[DFT (r2SCAN)] NiPtO2, thin film exposing the (11-20) face, about 7 Å thick (on the ordered crystal's own axes) (remark: not the ground state): calculated energy gap = 0.0 eV
[hybrid DFT (HSE06)] monoclinic VB3 (C2/m), (001) surface, 5.5 Å film: calculated energy gap = 0.0 eV
[DFT-PBEsol] orthorhombic CuCo2Ru3 (Amm2): calculated energy gap = 0.0 eV
[BLYP] trigonal PbGaIO6 (P312): calculated energy gap = 1.9 eV